Computed values

compound  space group  method  result
monoclinic Cu3NiO9P2  P21/c, monoclinic  r2SCAN+U  B/G ratio 2.10; longitudinal speed of sound 6.54 km/s; S-wave velocity VS 3.53 km/s; mean acoustic wave velocity 3.94 km/s; Debye temp. 534 K; minimum lattice thermal conductivity κ_min 1.6 W/mK
monoclinic SnY4SeS2  P2/m, monoclinic  DFT-r2SCAN  ρλ figure of merit along the worst transport axis 28.6 ×10⁻¹⁶ Ω m²
hexagonal NdZnIn intermetallic  P63/mmc, hexagonal  DFT-r2SCAN  lightness in the CIE L*a*b* color space 71; redness (a*) 0.00; CIE b* 2; chroma in the CIE L*a*b* colour space 2
La3Pd4Zn2  C2/m  DFT-r2SCAN  enthalpy of formation -0.8 eV per atom